First-principles data

Calculations on Ag6InSn (P4/mmm) with RPBE (remark: doubtful) yield a near-Fermi-level density of states (DOS, window half-width ≈ 0.4 eV) of 0.276 states/eV per atom. Calculations on a neutral Se vacancy (next to 1 Cu and 3 In) in InCuSe<sub>2</sub> (P3m1, No. 156) (36-atom simulation cell) with PBE (remark: doubtful) yield a M<sub>tot</sub> per cell of 0.370 μ_B and a largest local spin magnetic moment μ<sub>spin</sub> of 0.023 μ_B.